At the r2SCAN meta-GGA level, epsilon-tantalum nitride (P6̄2m) shows a r2SCAN work of adhesion to Ni(111) of 3.51 J m⁻².